DFT results

## Ti<sub>2</sub>GaC MAX phase(11-20) [P6<sub>3</sub>/mmc], film thickness 6.1 Å
HSE06 results
remark: doubtful: it includes the strain energy of another functional's geometry
surface energy σ: 2.58 J/m2

## monoclinic Mg<sub>2</sub>HgSe<sub>3</sub>(010) [Cc], film thickness 19.1 Å
HSE06 results
surface energy σ: 0.33 J/m2

## Ag9Cu [P4/m], (110) surface, 18.0 Å film
PBEsol results
surface energy σ: 1.29 J/m2

## tetragonal MgY<sub>5</sub>Sc<sub>4</sub>(110) [P4/mmm], film thickness 4.9 Å
HISS results
remark: doubtful: it includes the strain energy of another functional's geometry
surface energy σ: 0.95 J/m2

## Al3PAs2 [C2], (100) surface, 17.8 Å film
HISS results
remark: doubtful: it includes the strain energy of another functional's geometry
surface energy σ: 0.98 J/m2

## monoclinic W<sub>4</sub>B<sub>3</sub>(010) [C2/m], film thickness 7.7 Å
PBEsol results
surface energy σ: 3.84 J/m2

## MnP-type PtGe(110) [Pnma], film thickness 4.7 Å
HSE06 results
remark: doubtful: it includes the strain energy of another functional's geometry
surface energy σ: 1.28 J/m2

## orthorhombic Pb<sub>2</sub>CdTe<sub>3</sub>(001) [Immm], film thickness 13.2 Å
PBEsol results
surface energy σ: 0.36 J/m2

## Y2Sb [P4/nmm], (100) surface, 8.8 Å film
PBEsol results
surface energy σ: 1.10 J/m2

## Zr3TiVN5 [Imm2], (010) surface, 8.9 Å film
r²SCAN results
remark: not the ground state
surface energy σ: 1.49 J/m2

## tetragonal Pd<sub>2</sub>Zn<sub>5</sub>(100) [P4/mbm], film thickness 13.1 Å
r²SCAN results
surface energy σ: 1.26 J/m2

## tetragonal MoPt<sub>4</sub>(110) [I4/mmm], film thickness 7.7 Å
HSE06 results
remark: doubtful: it includes the strain energy of another functional's geometry
surface energy σ: 2.32 J/m2

## cubic BaSrPdAg(110) [F-43m], film thickness 8.1 Å
LDA results
remark: doubtful: it includes the strain energy of another functional's geometry
surface energy σ: 0.60 J/m2

## rhombohedral NaLuSe<sub>2</sub>(11-20) [R-3m], film thickness 10.0 Å
LDA results
remark: doubtful: it includes the strain energy of another functional's geometry
surface energy σ: 0.88 J/m2

## tetragonal MoPt<sub>5</sub>Cu<sub>4</sub>(110) [P4/mmm], film thickness 7.8 Å
r²SCAN results
surface energy σ: 2.14 J/m2

## trigonal LiTiTe<sub>2</sub>(10-10) [P-3m1], film thickness 10.1 Å
PBEsol results
surface energy σ: 0.46 J/m2

## monoclinic SrPt<sub>2</sub>In<sub>2</sub>(110) [C2/m], film thickness 12.1 Å
WC results
remark: doubtful: it includes the strain energy of another functional's geometry
surface energy σ: 1.06 J/m2

## Ba4Sr2Ca3 [C2/m], (010) surface, 9.3 Å film
vdW-DF2 results
remark: doubtful: it includes the strain energy of another functional's geometry
surface energy σ: 0.54 J/m2

## SrTiO3 [R-3], (10-11) surface, 17.8 Å film
PBEsol+U results
remark: doubtful: it includes the strain energy of another functional's geometry
surface energy σ: 0.93 J/m2

## tetragonal HfTa<sub>4</sub>C<sub>5</sub>(110) [I4/m], film thickness 10.0 Å
HSE06 results
remark: doubtful: it includes the strain energy of another functional's geometry
surface energy σ: 2.79 J/m2

## monoclinic Ga<sub>2</sub>AlP<sub>3</sub>(100) [C2], film thickness 5.8 Å
LDA results
remark: doubtful: it includes the strain energy of another functional's geometry
surface energy σ: 1.11 J/m2

## orthorhombic IrGeP(100) [Pmn2<sub>1</sub>], film thickness 10.1 Å
GAM results
surface energy σ: 1.25 J/m2

## ZrPt6Zn5 [Cmmm], (010) surface, 6.0 Å film
r2SCAN+SOC results
remark: doubtful: it includes the strain energy of another functional's geometry
surface energy σ: 1.74 J/m2

## MoIr5Al4 [P4/mmm], (101) surface, 5.7 Å film
HSE06 results
remark: doubtful: it includes the strain energy of another functional's geometry
surface energy σ: 3.02 J/m2

## Rb4Au2O [C2/m], (010) surface, 4.3 Å film
HISS+SOC results
remark: doubtful: it includes the strain energy of another functional's geometry
surface energy σ: 0.12 J/m2

## orthorhombic Zr<sub>3</sub>NbN<sub>3</sub>(110) [Cmcm], film thickness 12.6 Å
r²SCAN results
surface energy σ: 2.99 J/m2

## monoclinic YCu<sub>3</sub>P<sub>2</sub>(001) [C2/m], film thickness 6.3 Å
PET-OMat-S (machine-learned potential) results
surface energy σ: 0.86 J/m2

## ceria (CeO<sub>2</sub>), (111) surface plane, film thickness 9.3 Å
SevenNet-l3i5+D3(BJ) (machine-learned potential) results
surface energy σ: 0.97 J/m2
observed: CeO2 (Fm-3m): mean surface energy = 1.16 J/m² (surface enthalpy, anhydrous surface, averaged over facets, calorimetry on nanoparticles)

## tetragonal Ni<sub>3</sub>GeSe<sub>4</sub>(100) [I-42m], film thickness 5.4 Å
vdW-DF-cx results
remark: doubtful: it includes the strain energy of another functional's geometry
surface energy σ: 0.59 J/m2

## monoclinic KNaRu<sub>2</sub>O<sub>6</sub>(001) [C2/c], film thickness 13.7 Å
BEEF-vdW results
remark: not the ground state; doubtful: it includes the strain energy of another functional's geometry
surface energy σ: 0.32 J/m2

## trigonal Pd<sub>2</sub>Cu<sub>7</sub>(11-20) [P-31m], film thickness 4.5 Å
PBEsol results
surface energy σ: 1.83 J/m2

## tetragonal Y<sub>2</sub>PtAg(110) [P4/mmm], film thickness 5.0 Å
PBEsol results
surface energy σ: 1.05 J/m2